Calculated properties

PBE0-D3(BJ)//ωB97X-D3(BJ) predicts that the gas-phase dissociative electron attachment e⁻ + AlMe3(OH2) → AlMe2(OH2) + CH3⁻ (remark: not checked against measurements) has a thermochemical threshold E_th(0 K) of 3.58 eV.

r2SCAN meta-GGA gives an In atom (bonded to 6 O; 2.53 Å from the defect) at interstitial H (charge -1; as a hydroxyl; nearest metals Ga at 2.4 Å, In at 2.5 Å, Ga at 2.8 Å, Ga at 2.9 Å and In at 3.0 Å) in a-InGaZnO (In:Ga:Zn = 1:2:1) (remark: not checked against measurements; a learned potential made the glass; it may ionize in a larger cell; metals trap two of the electrons, and in HSE06 such forms are almost never as stable as charge +1; includes a lasting rearrangement of the glass; without the cell's charged background, about 0.2 eV higher per unit of positive charge; with the core hole its sign may differ) an In 1s XPS binding energy shift (initial-state approximation) referenced to the mean of all In sites in the defect-free film of -0.17 eV and an In 1s BE shift (initial state only, same atom, defective minus pristine) of -0.13 eV.

PBE0-D3(BJ)//ωB97X-D3(BJ) predicts that gaseous Ni(OH)(Me-amd) (name: (N,N'-dimethylacetamidinato)(hydroxo)nickel) (remark: not checked against measurements; the double hybrid and the other functionals disagree) has a vertical electron affinity (VEA) of 0.41 eV, an electron affinity E(optimized neutral) − E(optimized anion) of 0.78 eV and an anion vertical electron detachment energy (VEDE) of 1.12 eV.

rev-vdW-DF2//r2SCAN+rVV10 gives the reaction O-H* + InCp → O-In* + CpH (InCp = (cyclopentadienyl)indium) at a full inhibitor layer of (dimethylamino)trimethylsilane (bound by SiMe3(NMe2) + H* → SiC3H9* + C2H7N; 2.8 per nm²) on amorphous SiO2 surface bearing 4.1 OH groups per nm² (supercell area of 1.45 nm²) (remark: not checked against measurements; one patch of a glass that a learned potential made; the slab has a lower form) a ΔE‡ relative to the separated reactants of 1.22 eV, a reaction barrier from the adsorbed state of 1.59 eV, a transition-state destabilization by the inhibitor (positive if raised), inhibited minus uninhibited surface at their respective best sites of 1.19 eV, a reaction energy before product desorption, relative to the separated reactants of -0.03 eV and a reaction energy to the fully separated products, referenced to the separated reactants of 0.21 eV.

PBEsol (partly with r2SCAN force constants) + T-matrix and Boltzmann transport predicts that H in an interstitial position in cubic indium sesquioxide (q = +1, n_def = 1 × 10²⁰ cm⁻³, no scattering by free carriers) (remark: the same calculation in r2SCAN missed its lab check on dopants that give free carriers; the defect's scattering is probably a little low) has a lattice thermal conductivity at 300 K with a boundary scattering length of 20 nm of 3.47 W m-1 K-1, a lattice thermal conductivity at 300 K with a boundary scattering length of 100 nm of 5.77 W m-1 K-1 and a lattice thermal conductivity at 300 K with a boundary scattering length of 1000 nm of 9.70 W m-1 K-1.

transition-state theory on rev-vdW-DF2//r2SCAN+rVV10 predicts that the reaction MoCl5 → MoCl4* + Cl* at a full inhibitor layer of pyrrole (bound by pyrrole → C4H4N* + ½ H2; 4.7 per nm²) on W(110) (clean surface) (at a gas pressure of 10 Pa, in a 1.48 nm² simulation cell) (remark: not checked against measurements; each molecule is taken to wait as the bound ion; from a constrained structure, not a true saddle; the adsorbed precursor is ionized, so this holds only at about one per cell; the product can fall back, so it assumes a further step that takes 1 s; the top may be a constrained point on the way into the layer; with estimated vibrations) has a log10(r_net / s⁻¹) per site at 250 °C, competing reactions neglected of -11.4, a log10(r_net / s⁻¹) per site at 400 °C, competing reactions neglected of -9.2 and a log10(r_net / s⁻¹) per site at 550 °C, competing reactions neglected of -9.6.

r2SCAN+rVV10 predicts that the etch step (*Si)2(*SiH)GeF + HF(g) + H2O(g) → (*Si)2GeF2 + *SiH2 + H2O(g) (HF breaking the Ge-Si dimer bond, with H2O as the proton's relay; Ge in place of the reacting Si atom) on Si(100)-(2×1), with one H on each dimer atom (1.18 nm² cell) (remark: not checked against measurements) has a ΔE_co-ads of the two molecules prior to reaction (negative means binding) of -0.97 eV, an energy of the separated products relative to the separated reactants of -0.73 eV, a reaction energy to the adsorbed products, referenced to the separated reactants, excluding desorption of -1.06 eV and a reaction energy of the product desorption step of 0.33 eV.

r2SCAN-D4//ωB97X-D3(BJ) predicts that the gas-phase dissociation MoCl4(OiPr) → MoCl3(OiPr) + Cl (remark: not checked against measurements) has a D_0 of 2.63 eV.

HSE06 hybrid DFT gives an As dopant on an O site in monoclinic gallia (3-coordinate O site, mean O–Ga bond length 1.91 Å, spin-only moments 0 μB (charge +3) and 1 μB (charge +2), charge +3 in a higher-lying local minimum) (remark: it has rearranged away from the named sites; one charge is never the lowest (negative U)) a total mass-weighted distortion ΔQ (+3/+2) of 5.05 amu^½ Å and a maximum displacement of any atom between the q = +3 and q = +2 geometries of 0.44 Å.

rev-vdW-DF2//r2SCAN+rVV10 gives the reaction SiH2(g) + H* → SiH3* (insertion in a surface bond) at a surface Si atom on hydrogen-passivated silicon (001) 2×1 surface with one buried C atom just under the reaction site (surface supercell of 2.36 nm²) (remark: not checked against measurements; a structure isn't fully relaxed) a ΔE_rxn from the separated reactants to the product of -2.70 eV.

HISS gives a P dopant on an O site in monoclinic hafnium dioxide (oxygen site having 3 hafnium neighbours, mean distance 2.08 Å, excess of spin-up over spin-down worth 0 μB at charge +7 and 1 μB at charge +6) (remark: it has rearranged away from the named sites; one charge is never the lowest (negative U); an unsure charge correction; such values missed their lab check) a relaxation energy in charge state +7, from the equilibrium geometry of charge state +6 of 2.57 eV, a Huang-Rhys parameter for charge state +7, from the relaxed geometry of charge state +6 of 68, an effective phonon frequency ħΩ for charge state +7 in the +7/+6 configuration coordinate diagram of 35 meV, a relaxation energy in charge state +6, from the equilibrium geometry of charge state +7 of 1.62 eV, a Huang-Rhys parameter for charge state +6, from the relaxed geometry of charge state +7 of 36 and an effective phonon frequency ħΩ for charge state +6 in the +7/+6 configuration coordinate diagram of 42 meV.

r2SCAN-D4//ωB97X-D3(BJ) predicts that the gas-phase reaction SiCl(CH3)3 + Si(NH2)3 → Si(CH3)3 + SiCl(NH2)3 (second reactant: a molecular model of a K centre, which is a threefold Si with an unpaired electron; surface modeled: silicon nitride) (remark: not checked against measurements) has an enthalpy of reaction at 298 K of -4.7 kJ/mol.

rev-vdW-DF2 predicts that the reaction SiH3* → SiH2* + H* on Ni-terminated δ-Ni2Si(100) (axes b < a < c) has a d(Si–H) at the transition state for the bond being cleaved of 2.37 Å, an abs(ν_imag) at the TS, rigid slab of 535 1/cm, a total net Bader charge of the adsorbed species in the TS geometry of 0.16 e and a zero-point energy correction to the forward activation energy of -0.07 eV.

HSE06 hybrid DFT gives the tungsten adatom defect on an unsupported 2H-WS2 monolayer with 2% in-plane biaxial tensile strain (remark: the same atoms are lower as another defect; not checked against measurements) a binding energy of the free neutral atom to the sheet (positive if bound) of 1.59 eV.

r2SCAN meta-GGA predicts that an O atom (bonded to 1 Ga and 2 Zn; to 1 In, 1 Ga and 2 Zn without the defect; 2.90 Å from the defect) at an O vacancy holding one H (charge -1; as H on metal; the missing O was bonded to 2 In and 1 Ga; nearest metals Ga at 2.0 Å, In at 2.6 Å, In at 2.9 Å, Ga at 2.9 Å and Zn at 3.3 Å) in amorphous InGaZnO4 of low density (5.53 g/cm³) (remark: such values missed their lab check; a learned potential made the glass; metals trap two of the electrons, and in HSE06 such forms are almost never as stable as charge +1) has a ¹⁷O quadrupolar coupling constant C_Q of -4.61 MHz and an electric-field-gradient (EFG) asymmetry η of 0.73.

RPBE on r2SCAN+rVV10 geometries gives a shorted capacitor of polar (Pca21) Hf0.5Zr0.5O2 (111) between Ru(0001) electrodes (6 cation planes thick, ordered alloy, hcp Ru strained to fit the film, abrupt single-domain model, polarization counted from cubic fluorite, polarized from bottom to top, with one added H atom just above cation plane 5 from the bottom (by its place in the cubic fluorite), one per 45 Å², neutral cell) (remark: not checked against measurements) a formation energy of the added H (relative to H2 at 0 K, uncorrected) of 0.81 eV.

HSE06 on r2SCAN geometries gives a Zn atom (bonded to 4 O; 3.56 Å from the defect) at an O vacancy (charge 0; the missing O was bonded to 3 Ga; nearest metals Ga at 1.5 Å, Ga at 1.9 Å, Ga at 2.5 Å, Ga at 3.1 Å and Ga at 3.5 Å) in amorphous ternary oxide containing gallium and zinc in a mole ratio of 5 to 1 (remark: such values missed their lab check; a learned potential made the glass; the sign means little, as η is near 1) a ⁶⁷Zn quadrupolar coupling constant C_Q of -25.0 MHz.

r2SCAN+rVV10 gives ZrO2 in the polar orthorhombic Pca2_1 structure doped with Sn at 6.25% of cation sites and containing uncompensated O vacancies at 1.56% of O sites (mechanically free, single SQS configuration Zr30Sn2O63, uniform polarization flip, spacer layers turn polar and polar layers turn into spacers) (remark: not checked against measurements) a ferroelectric switching barrier of 45.1 meV per formula unit, a reaction energy of polarization switching, E_final − E_initial, without dopant rearrangement of 20.5 meV per formula unit and a spontaneous polarisation along c, taken as half the switched charge of 49.9 μC/cm².

r2SCAN+rVV10 predicts that H2 adsorbed on amorphous Al2O3 with 7.2 OH per nm², carrying the product of MoF6 → MoF5* + F* (with one of the surface's O pulled off it and onto the Mo in the product's settled form, so that the unit has no bond to the surface) (supercell area of 1.11 nm²) (remark: one patch of a glass that a learned potential made; the precursor's own reaction is doubtful; the slab has a lower form) has a shortest distance from the molecule's H to the surface's Al of 2.56 Å and a net QTAIM (Bader) charge of the adsorbed species of 0.00 e.

B2GP-PLYP-D3(BJ)//ωB97X-D3(BJ) gives the reaction InBr3(CO)(g) + e⁻ → InBr2(CO)⁺(g) + Br⁻(g) + e⁻ (remark: not checked against measurements) a thermochemical threshold E_th(0 K) of 7.46 eV.

transition-state theory on RPBE//r2SCAN+rVV10 predicts that the reaction Ga(CH3)3(g) + H* → Ga(CH3)2* + CH4(g) (exchange with a surface group; the molecule's C atom bonds to the surface group's H atom, and the rest of the molecule stays on the surface) at a surface N atom on H-passivated AlN(000-1) (3/4 ML H, 1.00 nm² supercell) (remark: not checked against measurements) has a log10(rate/s⁻¹) per free site from the gas at 1 Torr, 1100 °C of -3.5, a log10(rate/s⁻¹) per free site from the gas at 1 Torr, 1350 °C of -2.8 and a log10(rate/s⁻¹) per free site from the gas at 1 Torr, 1600 °C of -2.4.

HSE06 ΔSCF on r2SCAN geometries gives an O atom (neighbours Ga at 1.80 Å (which has 4 O), Ga at 1.85 Å (5 O), Ga at 1.93 Å (5 O)) in amorphous In-Ga oxide (In:Ga = 1:5) (defect-free, quenched sample 1) (remark: not checked against measurements; a learned potential made the glass) an O 1s BE shift vs. mean O BE of the defect-free film of -0.19 eV.

LAK on r2SCAN geometries gives an In atom (bonded to 6 O at 2.10 to 2.31 Å) in a-InGaZnO (In:Ga:Zn = 1:1:2) (defect-free quenched configuration #6) (remark: such values missed their lab check, which had only other elements; a learned potential made the glass) a QCC C_Q for In-115 of 314 MHz.

r2SCAN+rVV10 predicts that the reaction Si-F + H2 → Si-H + HF of one molecule with one Si-F bond in fluorinated silicate glass (SiOF) containing 7 at.% F (Si36F8O68 cell) (for one representative 1.58 Å bond, attacked Si with Si–F 1.58 Å and Si–O 1.61, 1.61 and 1.61 Å, leaving F bonded to 1 Si) (remark: this method missed its lab check on reaction energies; the glass is a bond-switching model) has an energy of reaction (referenced to the free gas and pristine glass, with the byproduct desorbed to the gas phase, negative when favorable) of 1.46 eV.

rev-vdW-DF2 predicts that gaseous SnF2, the monomer of Sn2F4 (from the crystal with space group C2/c, 4 formula units per primitive cell) has a dipole moment μ of 3.89 D and a lowest harmonic vibrational frequency of 178 1/cm.

RPBE on rescaled PBEsol geometries gives the step running along the [011] direction on the (100) facet of aluminium (Fm-3m) (unreconstructed, monatomic step, from vicinal (7 -1 1), terrace width 9.9 Å) (remark: the same calculation in r2SCAN+rVV10 missed its lab check; not converged with the slab's thickness or the k-mesh) a formation energy per step-edge period of 86 meV and a step energy per unit length of 29.9 meV/Å.

r2SCAN+rVV10 gives the band of the symmetric N-H stretch of hydrogen-bonded NH2 bonded to Si (the lower in wavenumber of 2 such; 2 modes per cell) at the reacting site after the step N-MoF5* + N2H4 → N-MoF4(NHNH2)* + HF (earlier: MoF6 binds at N-H and loses F as HF; one surface proton had also moved) on NH2/NH-terminated β-Si3N4(0001) (6.0 NH2 nm⁻², 6.0 NH nm⁻²) (simulation cell of 1.5 nm²) (remark: such values missed their lab check in r2SCAN+rVV10; the product may have lower forms) a lowest harmonic frequency in the band of 3460 1/cm, a harmonic wavenumber of the highest mode in the band of 3469 1/cm, a harmonic vibrational frequency for an electric field normal to the surface of 3462 1/cm and an infrared absorption wavenumber (harmonic approx., in-plane field) of 3468 1/cm.

a collision-limit estimate on PBE0-D3(BJ) gives the gas-phase reaction [AlMe2(OAc)]2 → 2 AlMe2(OAc) (remark: not checked against measurements) a log10(k∞,max/s⁻¹) at 200 °C of 5.7, a log10(k∞,max/s⁻¹) at 300 °C of 8.0 and a log10(k∞,max/s⁻¹) at 400 °C of 9.7.

rev-vdW-DF2 predicts that Ru(acac)3 adsorbed on Ru(10-11) (acac: acetylacetonate) (remark: close to its periodic image, so may depend on the cell's size) has a shortest adsorbate-surface Ru-Ru bond length of 2.63 Å, a minimum adsorbate–surface C–Ru distance of 2.18 Å, a minimum adsorbate–surface O–Ru distance of 2.05 Å, a minimum adsorbate–surface H–Ru distance of 1.88 Å, a longest C–C bond in the adsorbed species of 1.52 Å and a longest Ru–O bond in the adsorbed species of 2.09 Å.

HSE06 hybrid DFT predicts that interstitial hydrogen close to the interface of nitridated SiO2 on the polar faces of 4H-SiC (SiO2/Si-face 4H-SiC(0001) after nitridation, within the amorphous SiO2 layer 1.9 Å from interface 1, q = +1: bound to 1 N, q = -1: bound to 1 Si) (remark: one site in one model; this method missed its lab check) has an effective correlation energy U (negative for negative-U behavior), charge state 0 of -3.03 eV.

r2SCAN + Boltzmann transport with a constant mean free path predicts that Ta5Ni4P4 (I4/m) (r2SCAN structure) (remark: this method missed its lab check) has a Hall carrier concentration n_H at 295 K (from the magnitude of the mean R_H) of 2.45 ×10²² cm⁻³ and a Hall mobility μ_H at 295 K per nanometer of mean free path of 1.06 cm²/Vs.

RPBE gives Rh_5 on clean β-Mo2N(001) (non-reacted adsorption configuration) (remark: the same calculation in r2SCAN+rVV10 missed its lab check) an energy of the heaped or upright form less the flat-lying form of 0.83 eV.